Simulation summary

LDA predicts that Li2N2S5O (C2, monoclinic) (remark: doubtful: the cell and its end members may not have kept one structure) has an enthalpy of mixing ΔH_mix from the R-3c end members LiNO3 and LiNS3 of 46.00 meV/atom.